1. Cu2 O7 Si3 (#11): r²SCAN+U+rVV10 shear modulus 26 GPa, tensile modulus 61 GPa
2. Li1 O4 V2 (#227): r2SCAN shear modulus 68 GPa, tensile modulus 178 GPa
3. Cd11 In2 Li18 S39 Sn9 (#1): r2SCAN shear modulus 15 GPa, tensile modulus 40 GPa
4. Cd1 Cu24 O32 Sr7 (#65): r²SCAN+U shear modulus 43 GPa, tensile modulus 112 GPa
5. Mg1 O2 Ti1 (#194): r2SCAN shear modulus 169 GPa, tensile modulus 400 GPa
6. Hf4 N8 Nb1 Sc3 (#123): LDA shear modulus 186 GPa, tensile modulus 458 GPa
7. Co1 Rb5 Se4 (#36): r²SCAN+rVV10 shear modulus 8 GPa, tensile modulus 20 GPa
8. calcium perrhenate (#164): r²SCAN+rVV10 shear modulus 18 GPa, tensile modulus 44 GPa
9. Mg1 O5 W1 Zn1 (#15): r2SCAN shear modulus 22 GPa, tensile modulus 59 GPa
10. Cd1 Ga1 In1 S4 (#82): r²SCAN+rVV10 shear modulus 18 GPa, tensile modulus 47 GPa
11. Ag3 Pt1 (#221): r2SCAN shear modulus 36 GPa, tensile modulus 99 GPa
12. Cu2WMoO8 (P-1): PBEsol shear modulus 51 GPa, tensile modulus 130 GPa
13. Mg1 N18 Nb35 (#8): r2SCAN shear modulus 132 GPa, tensile modulus 339 GPa
14. N1 Sb3 Th1 (#129): r²SCAN+rVV10 shear modulus 31 GPa, tensile modulus 83 GPa
15. Co4 Fe1 Ga1 (#12): r2SCAN shear modulus 86 GPa, tensile modulus 223 GPa
16. SrFe2As2 (I4/mmm): r2SCAN shear modulus 33 GPa, tensile modulus 83 GPa
17. SnGe3 (P-4m2): r2SCAN shear modulus 43 GPa, tensile modulus 104 GPa
18. La1 N1 O4 Si1 Th1 (#14): r2SCAN shear modulus 49 GPa, tensile modulus 132 GPa
19. Al7 O12 V1 (#146): r²SCAN+U shear modulus 142 GPa, tensile modulus 359 GPa
20. Cs2 Hf1 O3 (#64): r²SCAN+rVV10 shear modulus 13 GPa, tensile modulus 33 GPa
21. Cu1 Li1 Na1 Pt1 Sn2 (#14): r2SCAN shear modulus 18 GPa, tensile modulus 49 GPa
22. Nb1 O6 V2 (#7): r²SCAN+U shear modulus 96 GPa, tensile modulus 248 GPa
23. Cu3 In3 Ni2 Pd4 (#123): r2SCAN shear modulus 40 GPa, tensile modulus 111 GPa
24. CdZnSeS (R3m): r2SCAN shear modulus 22 GPa, tensile modulus 59 GPa
25. Na2 O8 P2 Sn1 (#147): r2SCAN shear modulus 36 GPa, tensile modulus 91 GPa
26. Nb1 O5 Sb1 (#9): r2SCAN shear modulus 30 GPa, tensile modulus 80 GPa
27. Cs1 Hf4 N1 O7 (#15): PBEsol shear modulus 23 GPa, tensile modulus 61 GPa
28. B6 C6 Ca2 Pa1 (#55): PBEsol shear modulus 120 GPa, tensile modulus 291 GPa
29. Ir1 Os1 (#187): r2SCAN shear modulus 210 GPa, tensile modulus 537 GPa
30. Ag14 F1 Pt8 (#10): r2SCAN shear modulus 40 GPa, tensile modulus 109 GPa
31. CuAl2PN4 (Pmn21): r2SCAN shear modulus 118 GPa, tensile modulus 299 GPa
32. Ba6Cd2As2S5 (R-3m): r²SCAN+rVV10 shear modulus 28 GPa, tensile modulus 70 GPa